Calculated properties

Be5BO5N (space group P3m1) | derived from r2SCAN and from AFQMC on cohesion (with the RPA's size correction) | cohesive energy density (CED) by auxiliary-field QMC 0.932 eV/Å³